First-principles data

Formula; Case; Theory; Remark; Result
N_C near the interface of SiO2 with the polar (0001) and (000-1) faces of 4H-SiC; 3.9 Å into the 4H-SiC from interface 1, the Si face, (0001), of 4H-SiC against SiO2, at a site bonded to 4 Si; HISS; "one site in one model; a charge may be bound only by the small cell; the same calculation in HSE06 missed its lab check"; effective correlation energy U (charge 0) -0.24 eV
N_O near the a-SiO2/a-InGaZnO4 interface; 5.5 Å into the amorphous SiO2 from interface 1, at a site bonded to 2 Si; DFT-HSE06; "one site in one model; not converged with the cell's size; this method missed its lab check"; effective correlation energy U (charge +1) -0.47 eV
Zn_Al near the a-Al2O3/a-InGa3Zn2O8 interface; 0.2 Å into the amorphous Al2O3 from interface 2, at a site bonded to 4 O; HISS; "one site in one model; involves a charge at which the stack's own anions bond to each other; the same calculation in HSE06 missed its lab check"; effective correlation energy U (charge 0) -0.33 eV
N on O's site near the interface of amorphous HfO2 on amorphous InGaZn4O7; 1.7 Å into the amorphous HfO2 from interface 2, at a site bonded to 3 Hf; DFT-HSE06; "one site in one model; includes a wider rearrangement of the stack; this method missed its lab check"; effective correlation energy U (charge 0) -0.76 eV
In on Al's site near the interface of Al2O3 on As-terminated In0.5Ga0.5As(001); 5.1 Å into the amorphous Al2O3 from interface 1, the upper As-terminated (001) face of In0.5Ga0.5As against Al2O3, at a site bonded to 5 O; HISS; "one site in one model; includes a wider rearrangement of the stack; not converged with the cell's size; the same calculation in HSE06 missed its lab check"; effective correlation energy U (charge -1) -1.02 eV
N_O near the a-HfO2/a-In3GaZn2O8 interface; 0.5 Å into the amorphous HfO2 from interface 1, at a site bonded to 2 Hf + 1 In + 1 Zn; TASK; "one site in one model; includes a wider rearrangement of the stack; the same calculation in HSE06 missed its lab check"; effective correlation energy U (charge 0) -0.29 eV